DFT results

With PBE0-D3(BJ)//ωB97X-D3(BJ), we obtain for gaseous HfCpCl2 (name: dichloro(cyclopentadienyl)hafnium) (remark: not checked against measurements) an ionization energy without geometry relaxation of 6.85 eV, an adiabatic ionisation potential (AIP) of 6.74 eV and a vertical electron affinity of 0.55 eV.
Calculations on gaseous InF3(NHMe2) (name: (dimethylamine)trifluoroindium) with B2GP-PLYP-D3(BJ)//ωB97X-D3(BJ) (remark: not checked against measurements) yield an ionization energy without geometry relaxation of 11.74 eV, an ionization energy (adiabatic, cation in loosely held pieces) of 9.26 eV, an adiabatic electron affinity Eea of 1.17 eV and a vertical photodetachment energy of the anion of 2.51 eV.
With r2SCAN-D4//ωB97X-D3(BJ), we obtain for gaseous Zn(O2CH)2 (name: bis(formato)zinc) (remark: not checked against measurements) an ionization energy without geometry relaxation of 10.48 eV, an adiabatic ionization energy (rearranged cation) of 10.37 eV, an adiabatic electron affinity (AEA) for forming the rearranged anion of 0.85 eV and an anion VDE (rearranged anion structure) of 2.41 eV.
Calculations on gaseous [InBr3]2 (name: indium tribromide dimer) with ωB97M-V//ωB97X-D3(BJ) (remark: not checked against measurements) yield an ionization energy without geometry relaxation of 10.70 eV, an adiabatic ionization energy (rearranged cation) of 9.73 eV, a vertical electron affinity of 1.33 eV, an adiabatic electron affinity Eea of 2.76 eV and a vertical photodetachment energy of the anion of 4.17 eV.
Calculations on gaseous Si(NH2)(NMe2)3 (name: aminotris(dimethylamino)silane) with PBE0-D3(BJ)//ωB97X-D3(BJ) (remark: not checked against measurements) yield an ionization energy without geometry relaxation of 7.42 eV and an adiabatic ionisation potential (AIP) of 6.93 eV.
With B2GP-PLYP-D3(BJ)//ωB97X-D3(BJ), we obtain for gaseous MoEtCl4 (name: tetrachloro(ethyl)molybdenum) (remark: not checked against measurements) an ionization energy without geometry relaxation of 8.39 eV, an adiabatic ionization energy (rearranged cation) of 7.93 eV, a vertical electron affinity of 3.02 eV, an adiabatic electron affinity Eea of 3.49 eV and a vertical photodetachment energy of the anion of 3.65 eV.
Calculations on gaseous Ru(dmae)2 (name: bis(2-dimethylaminoethoxo)ruthenium) with ωB97M-V//ωB97X-D3(BJ) (remark: not checked against measurements; a ground state's spin is unsure) yield an ionization energy without geometry relaxation of 6.15 eV, an adiabatic ionisation potential (AIP) of 5.91 eV and an adiabatic electron affinity Eea of 0.21 eV.
Calculations on gaseous SnH3Br (name: bromotrihydridotin) with B2GP-PLYP-D3(BJ)//ωB97X-D3(BJ) (remark: not checked against measurements) yield an ionization energy without geometry relaxation of 10.37 eV, an adiabatic ionisation potential (AIP) of 9.98 eV, an adiabatic electron affinity Eea of 0.66 eV and a vertical photodetachment energy of the anion of 2.17 eV.
With r2SCAN-D4//ωB97X-D3(BJ), we obtain for gaseous WEtCl5 (name: pentachloro(ethyl)tungsten) (remark: not checked against measurements) an ionization energy without geometry relaxation of 9.45 eV, an adiabatic ionization energy (rearranged cation) of 7.42 eV, a vertical electron affinity of 3.14 eV, an adiabatic electron affinity Eea of 3.49 eV and a vertical photodetachment energy of the anion of 3.60 eV.
With PBE0-D3(BJ)//ωB97X-D3(BJ), we obtain for gaseous Pt(CO)3(NH3) (name: amminetricarbonylplatinum) (remark: not checked against measurements) an ionization energy without geometry relaxation of 8.40 eV, an adiabatic ionisation potential (AIP) of 7.48 eV, a vertical electron affinity of 0.43 eV, an EA (adiabatic, anion made up of loosely associated fragments) of 1.42 eV and a vertical photodetachment energy of the anion (loosely associated fragments) of 1.66 eV.
Calculations on gaseous InMe(OMe)2 (name: dimethoxo(methyl)indium) with PBE0-D3(BJ)//ωB97X-D3(BJ) (remark: not checked against measurements) yield an ionization energy without geometry relaxation of 8.97 eV, an adiabatic ionisation potential (AIP) of 8.33 eV, an adiabatic electron affinity Eea of 0.98 eV and a vertical photodetachment energy of the anion of 1.86 eV.
Calculations on gaseous Ga(vinyl) (name: vinylgallium) with r2SCAN-D4//ωB97X-D3(BJ) (remark: not checked against measurements) yield an ionization energy without geometry relaxation of 7.95 eV and an adiabatic ionisation potential (AIP) of 7.76 eV.
Calculations on gaseous GaMe2(NSi2H6) (name: (disilylamido)dimethylgallium) with B2GP-PLYP-D3(BJ)//ωB97X-D3(BJ) yield an ionization energy without geometry relaxation of 9.38 eV.
Calculations on gaseous ReO(NH2) (name: amidooxorhenium) with B2GP-PLYP-D3(BJ)//ωB97X-D3(BJ) (remark: not checked against measurements) yield an ionization energy without geometry relaxation of 7.90 eV, an adiabatic ionisation potential (AIP) of 7.89 eV and a vertical electron affinity of 1.18 eV.
With ωB97M-V//ωB97X-D3(BJ), we obtain for gaseous SiBr(NMe2)3 (name: bromotris(dimethylamino)silane) (remark: not checked against measurements) an ionization energy without geometry relaxation of 8.32 eV and an adiabatic ionisation potential (AIP) of 7.66 eV.
With CCSD(T)//ωB97X-D3(BJ), we obtain for gaseous OsO2Cl (name: chlorodioxoosmium) (remark: not checked against measurements) an ionization energy without geometry relaxation of 9.88 eV, an adiabatic ionisation potential (AIP) of 9.78 eV, a vertical electron affinity of 2.57 eV, an adiabatic electron affinity Eea of 2.82 eV and a vertical photodetachment energy of the anion of 2.95 eV.